DFT results

formula  space group  case  method  remark  result
Cu1 Pt2 Zn1  Fm-3m  -  PET-OMAD-S (machine-learned potential)  -  arithmetic mean of the Voigt and Reuss shear moduli 36.99 GPa; VRH-averaged elastic modulus E 104.3 GPa; E − E(I4/mmm) 15.58 meV per atom; isotropic Poisson ratio (VRH) 0.409; polycrystalline longitudinal elastic wave velocity v_l 3.889 km/s; transverse acoustic velocity v_T in polycrystalline form 1.522 km/s
Co1 Ga4 Rh1 Sc2  Amm2  -  MACE-MPA-0 (machine-learned potential)  -  arithmetic mean of the Voigt and Reuss shear moduli 43.81 GPa; VRH-averaged elastic modulus E 116.1 GPa; isotropic Poisson ratio (VRH) 0.325; polycrystalline longitudinal elastic wave velocity v_l 4.973 km/s; transverse acoustic velocity v_T in polycrystalline form 2.531 km/s; θ_D from elastic constants 334.4 K
Co2 Pu1  Fd-3m  -  LDA  doubtful: the cell is unstable against strain in DFT  arithmetic mean of the Voigt and Reuss shear moduli 59.75 GPa; VRH-averaged elastic modulus E 159.9 GPa; elastic stiffness c11 225.5 GPa; elastic stiffness c12 133.6 GPa; elastic stiffness c44 71.21 GPa; isotropic Poisson ratio (VRH) 0.338
CsNaTlBi  R3m  -  PET-OMat-S (machine-learned potential)  -  arithmetic mean of the Voigt and Reuss shear moduli 5.49 GPa; VRH-averaged elastic modulus E 14.03 GPa; elastic stiffness c11 21.25 GPa; elastic stiffness c12 9.47 GPa; elastic stiffness c13 4.97 GPa; elastic stiffness c33 15.99 GPa
neptunium monoselenide  Fm-3m  -  PET-OMat-S (machine-learned potential)  -  arithmetic mean of the Voigt and Reuss shear moduli 27.65 GPa; VRH-averaged elastic modulus E 73.25 GPa; elastic stiffness c11 189.4 GPa; elastic stiffness c12 9.73 GPa; elastic stiffness c44 8.95 GPa; isotropic Poisson ratio (VRH) 0.325
Ag1 Li2 P1 Se4  I-42m  -  PET-MAD-S 1.6+D3(BJ) (machine-learned potential)  -  arithmetic mean of the Voigt and Reuss shear moduli 13.31 GPa; VRH-averaged elastic modulus E 35.76 GPa; elastic stiffness c11 55.65 GPa; elastic stiffness c12 36.08 GPa; elastic stiffness c13 30.66 GPa; elastic stiffness c33 42.80 GPa
Ga4 Ir2 Mn1  R-3m  -  MACE-MPA-0 (machine-learned potential)  -  arithmetic mean of the Voigt and Reuss shear moduli 32.08 GPa; VRH-averaged elastic modulus E 89.54 GPa; elastic stiffness c11 210.9 GPa; elastic stiffness c12 135.6 GPa; elastic stiffness c13 91.47 GPa; elastic stiffness c33 227.2 GPa
Ta3CoBi  P21/m  -  PET-OMat-S (machine-learned potential)  -  arithmetic mean of the Voigt and Reuss shear moduli 47.29 GPa; VRH-averaged elastic modulus E 127.1 GPa; isotropic Poisson ratio (VRH) 0.343; polycrystalline longitudinal elastic wave velocity v_l 3.721 km/s; transverse acoustic velocity v_T in polycrystalline form 1.818 km/s; θ_D from elastic constants 228.6 K
C6H11NS5  P1  -  r²SCAN+D3(BJ)  -  arithmetic mean of the Voigt and Reuss shear moduli 5.27 GPa; VRH-averaged elastic modulus E 13.64 GPa; isotropic Poisson ratio (VRH) 0.293
Au2 In1 Ni2 Pd1  P3m1  -  SevenNet-l3i5 (machine-learned potential)  -  arithmetic mean of the Voigt and Reuss shear moduli 22.76 GPa; VRH-averaged elastic modulus E 64.94 GPa; elastic stiffness c11 195.4 GPa; elastic stiffness c12 141.7 GPa; elastic stiffness c13 103.3 GPa; elastic stiffness c33 236.9 GPa
Au2AlInO4  R-3m  on the lattice of Au2AlGaO4  r²SCAN  -  arithmetic mean of the Voigt and Reuss shear moduli 40.84 GPa; VRH-averaged elastic modulus E 116.2 GPa; elastic stiffness c11 325.4 GPa; elastic stiffness c12 161.2 GPa; elastic stiffness c13 186.2 GPa
B2 Ga1 O6 Y1  R-3  -  MACE-MPA-0+D3(BJ) (machine-learned potential)  -  arithmetic mean of the Voigt and Reuss shear moduli 72.59 GPa; VRH-averaged elastic modulus E 189.2 GPa; elastic stiffness c11 324.2 GPa; elastic stiffness c12 126.6 GPa; elastic stiffness c13 99.77 GPa; elastic stiffness c33 195.3 GPa
Mn1 Mo2 Zr1  F-43m  -  PET-OMat-S (machine-learned potential)  -  arithmetic mean of the Voigt and Reuss shear moduli 62.34 GPa; VRH-averaged elastic modulus E 167.3 GPa; elastic stiffness c11 318.8 GPa; elastic stiffness c12 105.7 GPa; elastic stiffness c44 42.87 GPa; isotropic Poisson ratio (VRH) 0.342
Si5Se7  C2/m  -  PET-OMat-S (machine-learned potential)  doubtful: it relaxed to a cell whose proportions differ from the given one's by over 8%  arithmetic mean of the Voigt and Reuss shear moduli 17.15 GPa; VRH-averaged elastic modulus E 40.48 GPa; isotropic Poisson ratio (VRH) 0.180; polycrystalline longitudinal elastic wave velocity v_l 3.281 km/s; transverse acoustic velocity v_T in polycrystalline form 2.050 km/s; θ_D from elastic constants 234.7 K
TiMoS2Te2  P-6m2  -  rev-vdW-DF2  -  arithmetic mean of the Voigt and Reuss shear moduli 23.12 GPa; VRH-averaged elastic modulus E 59.45 GPa; elastic stiffness c11 120.3 GPa; elastic stiffness c12 42.88 GPa; elastic stiffness c13 21.12 GPa; elastic stiffness c33 51.31 GPa
Cu6GeWSe8  F-43m  -  PET-OMAD-S (machine-learned potential)  -  arithmetic mean of the Voigt and Reuss shear moduli 18.95 GPa; VRH-averaged elastic modulus E 50.90 GPa; elastic stiffness c11 70.44 GPa; elastic stiffness c12 45.69 GPa; elastic stiffness c44 25.23 GPa; isotropic Poisson ratio (VRH) 0.343
Gd2 Mn2 O7  C2/m  -  CHGNet 0.3.0 (machine-learned potential)  doubtful: it relaxed to a cell whose proportions differ from the given one's by over 8%  arithmetic mean of the Voigt and Reuss shear moduli 13.66 GPa; VRH-averaged elastic modulus E 39.00 GPa; isotropic Poisson ratio (VRH) 0.428; polycrystalline longitudinal elastic wave velocity v_l 4.520 km/s; transverse acoustic velocity v_T in polycrystalline form 1.606 km/s; θ_D from elastic constants 218.9 K
Au1 Ni2 Sn1  P4/mmm  -  MACE-MPA-0 (machine-learned potential)  -  arithmetic mean of the Voigt and Reuss shear moduli 43.26 GPa; VRH-averaged elastic modulus E 117.3 GPa; elastic stiffness c11 199.0 GPa; elastic stiffness c12 94.85 GPa; elastic stiffness c13 121.4 GPa; elastic stiffness c33 151.8 GPa
SrAg3Ga  I4mm  -  MACE-MPA-0 (machine-learned potential)  doubtful: it relaxed to a cell whose proportions differ from the given one's by over 8%  arithmetic mean of the Voigt and Reuss shear moduli 10.62 GPa; VRH-averaged elastic modulus E 29.54 GPa; elastic stiffness c11 63.55 GPa; elastic stiffness c12 25.97 GPa; elastic stiffness c13 44.60 GPa; elastic stiffness c33 53.88 GPa
V6RhGa  Pm-3  -  PET-OMAD-S (machine-learned potential)  -  arithmetic mean of the Voigt and Reuss shear moduli 78.00 GPa; VRH-averaged elastic modulus E 205.5 GPa; elastic stiffness c11 316.6 GPa; elastic stiffness c12 123.2 GPa; elastic stiffness c44 67.53 GPa; isotropic Poisson ratio (VRH) 0.318
Ga2 Hf1 Hg1  P4/mmm  -  MACE-MPA-0 (machine-learned potential)  -  arithmetic mean of the Voigt and Reuss shear moduli 39.03 GPa; VRH-averaged elastic modulus E 103.5 GPa; elastic stiffness c11 130.2 GPa; elastic stiffness c12 76.98 GPa; elastic stiffness c13 82.11 GPa; elastic stiffness c33 147.8 GPa
SrEu3Mg4  P4/mmm  -  PET-OMat-S (machine-learned potential)  -  arithmetic mean of the Voigt and Reuss shear moduli 14.20 GPa; VRH-averaged elastic modulus E 34.79 GPa; elastic stiffness c11 48.12 GPa; elastic stiffness c12 -1.56 GPa; elastic stiffness c13 16.77 GPa; elastic stiffness c33 29.22 GPa
Cl10 Cs1 P2 Rb3  Pmm2  -  PET-MAD-S 1.6 (machine-learned potential)  -  arithmetic mean of the Voigt and Reuss shear moduli 7.33 GPa; VRH-averaged elastic modulus E 18.57 GPa; isotropic Poisson ratio (VRH) 0.266; polycrystalline longitudinal elastic wave velocity v_l 2.922 km/s; transverse acoustic velocity v_T in polycrystalline form 1.650 km/s; θ_D from elastic constants 173.9 K
Ag1 Po2 Y1  R-3m  -  PBEsol  -  arithmetic mean of the Voigt and Reuss shear moduli 16.75 GPa; VRH-averaged elastic modulus E 45.45 GPa; elastic stiffness c11 83.05 GPa; elastic stiffness c12 36.07 GPa; elastic stiffness c13 41.99 GPa
CuAgZnBr4  P1  P1 order with 67% unlike pairs  PET-OMAD-S (machine-learned potential)  -  arithmetic mean of the Voigt and Reuss shear moduli 6.60 GPa; VRH-averaged elastic modulus E 17.96 GPa; maximum phonon frequency at Γ (simulation cell) 220.4 1/cm; total-energy difference E − E(ordered P222) 12.90 meV per atom; isotropic Poisson ratio (VRH) 0.360; polycrystalline longitudinal elastic wave velocity v_l 2.466 km/s
C3 Ta1 V1 W2  R3m  -  PET-OMat-S (machine-learned potential)  -  arithmetic mean of the Voigt and Reuss shear moduli 82.70 GPa; VRH-averaged elastic modulus E 226.3 GPa; elastic stiffness c11 485.9 GPa; elastic stiffness c12 170.6 GPa; elastic stiffness c13 206.8 GPa; elastic stiffness c33 432.6 GPa
O6 Pt1 Sb1 Tl1  P312  -  MACE-MPA-0 (machine-learned potential)  -  arithmetic mean of the Voigt and Reuss shear moduli 44.29 GPa; VRH-averaged elastic modulus E 114.5 GPa; elastic stiffness c11 208.1 GPa; elastic stiffness c12 90.07 GPa; elastic stiffness c13 51.48 GPa; elastic stiffness c33 99.99 GPa
Co5In2Ni  R3m  -  PET-OMat-S (machine-learned potential)  -  arithmetic mean of the Voigt and Reuss shear moduli 41.39 GPa; VRH-averaged elastic modulus E 112.0 GPa; elastic stiffness c11 167.8 GPa; elastic stiffness c12 102.8 GPa; elastic stiffness c13 94.32 GPa; elastic stiffness c33 235.0 GPa
Al3 Mo1 Sc2 Ti2  I-4m2  -  PET-OMat-S (machine-learned potential)  -  arithmetic mean of the Voigt and Reuss shear moduli 41.56 GPa; VRH-averaged elastic modulus E 110.0 GPa; elastic stiffness c11 193.7 GPa; elastic stiffness c12 28.90 GPa; elastic stiffness c13 90.25 GPa; elastic stiffness c33 127.5 GPa
Ag1 V7  I4/mmm  -  PET-OMAD-S (machine-learned potential)  -  arithmetic mean of the Voigt and Reuss shear moduli 36.03 GPa; VRH-averaged elastic modulus E 101.0 GPa; elastic stiffness c11 224.0 GPa; elastic stiffness c12 150.9 GPa; elastic stiffness c13 138.7 GPa; elastic stiffness c33 232.9 GPa
Rh2Cu3  R-3m  -  PET-OMat-S (machine-learned potential)  -  arithmetic mean of the Voigt and Reuss shear moduli 80.06 GPa; VRH-averaged elastic modulus E 208.6 GPa; elastic stiffness c11 320.4 GPa; elastic stiffness c12 123.3 GPa; elastic stiffness c13 102.9 GPa; elastic stiffness c33 291.6 GPa
C16H22Br6F2Sb2Sn  P-1  -  rVV10  -  arithmetic mean of the Voigt and Reuss shear moduli 4.30 GPa; VRH-averaged elastic modulus E 11.40 GPa; isotropic Poisson ratio (VRH) 0.327